DFT results

a-Al$_{22}$Zr$_{9.8}$Sc$_9$O$_{45.6}$N$_{13.6}$ / r2SCAN+rVV10 (remark: a learned potential made the glass) / dens.: 4.000 g/cm3 / modulus of elasticity in tension: 152.387 GPa / average cation coordination: 5.132 / bond length (mean): 1.996 angstrom / formation energy relative to the pure elements: -2.961 eV atom⁻¹
amorphous manganese-cobalt-nickel-boron alloy (50 at.% Mn, 12 at.% Co, 11 at.% Ni and 27 at.% B) / r2SCAN (remark: a learned potential made the glass) / dens.: 6.695 g/cm3 / CN_avg: 11.755 / bond length (mean): 2.471 angstrom / formation energy relative to the pure elements: -0.061 eV atom⁻¹
amorphous Si92La8 oxynitride with 65% N / r2SCAN+rVV10 (remark: a learned potential made the glass) / mass density ρ$_m$: 3.27 g/cm3
amorphous Ge34Se66 / r2SCAN+rVV10 (remark: a learned potential made the glass) / mass density ρ$_m$: 4.19 g/cm3
a-Ti$_{26.7}$Pb$_{9.9}$O$_{63.4}$ / r2SCAN+rVV10 (remark: a learned potential made the glass) / mass density ρ$_m$: 5.51 g/cm3
a-Si$_{36.8}$Al$_{1.9}$O$_{30.6}$N$_{30.6}$ / r2SCAN+rVV10 (remark: a learned potential made the glass) / mass density ρ$_m$: 2.80 g/cm3
a-Al$_{19}$Si$_{13.5}$Zr$_4$O$_{63.5}$ / r2SCAN+rVV10 (remark: a learned potential made the glass) / dens.: 3.112 g/cm3 / modulus of elasticity in tension: 112.630 GPa / average cation coordination: 4.521 / bond length (mean): 1.791 angstrom / formation energy relative to the pure elements: -3.137 eV atom⁻¹
a-Si$_{22.9}$Mg$_{10.9}$Zr$_{3.1}$Y$_{1.9}$O$_{52}$N$_{9.2}$ / r2SCAN+rVV10 (remark: a learned potential made the glass) / mass density ρ$_m$: 3.12 g/cm3
amorphous P11Si7Se82 / r2SCAN+rVV10 (remark: a learned potential made the glass) / dens.: 3.886 g/cm3 / modulus of elasticity in tension: 12.505 GPa / CN_avg: 2.260 / bond length (mean): 2.323 angstrom / formation energy relative to the pure elements: -0.029 eV atom⁻¹
amorphous Al45Si39Hf16 oxynitride with 43% N / r2SCAN+rVV10 (remark: a learned potential made the glass) / dens.: 4.361 g/cm3 / modulus of elasticity in tension: 178.307 GPa / average cation coordination: 4.506 / bond length (mean): 1.859 angstrom / formation energy relative to the pure elements: -2.322 eV atom⁻¹
a-SnGe$_5$SbTe$_3$ / r2SCAN+rVV10 (remark: a learned potential made the glass) / mass density ρ$_m$: 5.68 g/cm3
a-Hf$_{26.9}$Y$_{5.5}$Si$_4$O$_{50.9}$N$_{12.7}$ / r2SCAN+rVV10 (remark: a learned potential made the glass) / mass density ρ$_m$: 8.34 g/cm3